First-principles data

CuPtFe (Imm2, No. 44) by EAM (force field) → incompressibility 174 GPa
Ga9TeSe5S3 (P3), far pair by GW (G₀W₀@r2SCAN) → calculated largest E$_{g}$ near the Fermi energy 2.026 eV, calculated highest occupied to lowest unoccupied eigenvalue gap 2.026 eV
Ca2Sb2O7 (Fd-3m), neutral O vacancy (next to 4 Ca), 44-atom cell, from the pure elements by DFT (PBEsol) → energy of formation 3.77 eV
Bi$_{3}$TaLi$_{12}$O$_{16}$ (R3m, No. 160) by hybrid DFT (HSE06) → calculated bandgap 3.38 eV